Simulation summary

- Na4H3F (P4/mmm), (110) surface, 11.8 Å film: DFT (PBEsol) E_vac − E_VBM 4.27 eV
- indium(001) surface (Cmce, no. 64), 7.6 Å thick film: MACE-MPA-0 (machine-learned potential) surface energy σ 0.22 J/m^2 [measured: In (phase not stated): mean surface energy 0.674 J/m² (high temperature, printed temperature unit doubtful)]
- Ta₂LiNaO₆ (R3, no. 146): DFT-LDA electron effective mass m* 2.40 m₀
- Mo₃WSe₂Te₆ (P6̄m2, no. 187), P atom occupying a Se lattice site, sublattice concentration 1/6: vdW-DF-cx theoretical electronic gap between occupied and empty levels 0.000 eV
- As₄TeSe₅, 2D sheet: PBE+D3(BJ) (remark: doubtful) electron affinity χ 3.34 eV
- TaB (Cmcm), (001) surface, 7.9 Å film: DFT (PBEsol) ⟨d_NN⟩ 2.069 Å, height difference between the highest and lowest nuclei in the film 6.136 Å, shortest interatomic distance d_min 1.790 Å
- SnGeSe4 (P2/m), As substituting for Se (next to 2 Ge and 1 Sn), 1 in 16: rev-vdW-DF2 ΔE_sub 0.64 eV
- GaInAsSb (R3m, no. 160), neutral vacancy on the In sublattice, pure-element reservoirs, 28-atom supercell: SevenNet-l3i5+D3(BJ) (machine-learned potential) formation energy 1.56 eV
- TaBaSbO₆ (P312, no. 149): SevenNet-0 (machine-learned potential) C44 28.97 GPa, polycrystalline Poisson's ratio ν (Hill average) 0.311, v_L (polycrystal) 4.583 km/s, polycrystalline shear wave velocity 2.401 km/s, elastic-constant Debye temperature T_D 315.5 K
- 3C-aluminum nitride: HSE06@PBE theoretical band gap E_g 4.61 eV [measured: band gap 5.34 eV (zinc blende, indirect)]
- In₂TlP₃(112̄0) surface (P3m1, no. 156), 4.2 Å thick film: DFT (PBE) E_vac − E_VBM 5.19 eV
- MoW₂S₅Se (Cm, no. 8), 2D sheet, 1 ML: GLLB-SC theoretical E_g^dir 2.329 eV
- lanthanum yttrium oxide (P3m1, no. 156), neutral vacancy on the Y sublattice, calculated in a cell of 30 atoms: DFT (PBEsol) theoretical width of the largest electronic gap close to E_F 4.053 eV, theoretical electronic gap between occupied and empty levels 0.029 eV
- TiHfPbSrO₆ (I4̄, no. 82): SevenNet-0+D3(BJ) (machine-learned potential) formation energy from the elements -2.96 eV/atom
- W₃NbTe₈ (Pm, no. 6), neutral vacancy on the Te sublattice (site 8 of 8), pure-element reservoirs, 24-atom supercell: optB88-vdW (remark: doubtful: it includes the strain energy of another functional's geometry) formation energy 1.80 eV
- AlTiO₃ (R3̄, no. 148), Sn atom occupying a Ti lattice site, sublattice concentration 1/8: DFT (r2SCAN) (remark: doubtful: it includes the strain energy of another functional's geometry) ΔE_sub 4.82 eV
- rock-salt indium nitride(110) surface, 6.6 Å thick film: DFT (PBEsol) density of states N(E) averaged over approximately E_F ± 0.2 eV 0.186 states/eV per atom
- GeHf₅N₈ (Pm, no. 6), neutral vacancy on the Hf sublattice (site 3 of 5), calculated in a cell of 28 atoms: DFT (PBEsol) mean outward relaxation of the nearest neighbours around the defect 0.352 Å, maximum change in position of a host atom 1.237 Å
- FeCu3 (P4/mmm), (110) surface, 5.4 Å film: DFT (PBE) surface energy σ 1.69 J/m^2
- Zn2SiGeAs4 (I-4), Al substituting for Si, 1 in 4: PET-OMat-S (machine-learned potential) ΔE_sub -0.44 eV
- SiSn(0001) surface (P6₃/mmc, no. 194), slab thickness 6.9 Å, H-passivated: TPSS E_vac − E_VBM 4.75 eV
- LaSi₂NbO₈(100) surface (I4̄m2, no. 119), 3.4 Å thick film: DFT (PBE) (remark: doubtful: it includes the strain energy of another functional's geometry) surface energy σ 0.70 J/m^2
- Co (Fm-3m), (111) surface, 12.0 Å film: DFT (PBEsol) ⟨d_NN⟩ 2.410 Å, height difference between the highest and lowest nuclei in the film 9.934 Å, shortest interatomic distance d_min 2.400 Å
- hexagonal molybdenum ditelluride, neutral vacancy on the Mo sublattice, 24-site supercell, μ_Mo at the Mo-rich limit: rev-vdW-DF2 formation energy 2.93 eV